Computed values

Sc3RuC4 on AlSb(001) by r²SCAN with HSE06 band edges (remark: this method failed its lab check) => electron barrier 0.61 eV, hole barrier 0.96 eV
B6O (10-11) covered by Mo2N (100) by r²SCAN+rVV10 => shortest distance across 1.52 Å, interface dipole -1.56 eV